DFT results

An O atom (neighbours Ga at 1.78 Å (which has 4 O), Zn at 1.94 Å (4 O), Zn at 2.00 Å (3 O); 2.73 Å from the defect) at an O vacancy holding one H (charge +1; as H on metal; the missing O was bonded to 1 In, 1 Ga and 2 Zn; nearest metals Zn at 1.6 Å, In at 2.2 Å, Zn at 2.6 Å, Ga at 3.1 Å and In at 3.4 Å) in amorphous InGaZnO4 (cooled at 270 K/ps) was studied in DFT-r2SCAN (remark: not checked against measurements; a learned potential made the glass; includes a lasting rearrangement of the glass; without the cell's charged background, about 0.2 eV higher per unit of positive charge; with the core hole its sign may differ), where its initial-state chemical shift of the O 1s binding energy from its mean in the defect-free film equals -0.32 eV and its initial-state chemical shift of the O 1s XPS binding energy from the same atom's defect-free value equals -0.79 eV.